Calculated properties

crystal & symmetry & functional & R(450 nm) [%] & R(550 nm) [%] & R(633 nm) [%] & R(650 nm) [%] \\
\hline
La$_{6}$GeP$_{2}$S$_{3}$ & C2/m & r2SCAN+rVV10 & 29 & 23 & 22 & 22 \\
Sr3Zn8Al3 & Immm & r2SCAN & 68 & 67 & 68 & 68 \\
CrAl$_{2}$ & Pnma & r2SCAN & 53 & 56 & 59 & 60 \\
CaNiPdP$_{2}$ & I-4m2 & r2SCAN & 40 & 42 & 41 & 40 \\
ScPt$_{3}$ & P6$_{3}$/mmc & r2SCAN & 61 & 54 & 50 & 49 \\
La$_{3}$Pt$_{2}$B$_{2}$N$_{3}$ & I4/mmm & r2SCAN & 28 & 26 & 26 & 26 \\
Ni$_{3}$Ir$_{2}$Ga$_{3}$ & Cmmm & r2SCAN & 50 & 60 & 62 & 62 \\
Ca$_{4}$In$_{2}$Al & R-3m & r2SCAN & 55 & 61 & 59 & 59 \\
HfNiRhGa & F-43m & r2SCAN & 46 & 38 & 41 & 41 \\
La$_{6}$GeSe$_{3}$S$_{2}$ & C2/m & r2SCAN+rVV10 & 22 & 23 & 27 & 28 \\
Rh2PdSi2 & P4/mbm & r2SCAN & 37 & 35 & 50 & 53 \\
In$_{6}$GaSn & P-1 & r2SCAN & 86 & 85 & 84 & 83 \\
LaNi$_{2}$GaSb & P4/nmm & r2SCAN & 41 & 40 & 47 & 48 \\
HfTiN & P3m1 & r2SCAN & 43 & 46 & 47 & 48 \\
La3Ni4Zn2 & C2/m & r2SCAN & 55 & 56 & 55 & 56 \\
BaAgZn & P-6m2 & r2SCAN & 63 & 65 & 69 & 70 \\